First-principles data

cubic Co₂CuS₄ in No. 227 by r²SCAN → Tc (μ* = 0.10) 3.4 K, Tc (μ* = 0.16) 1.1 K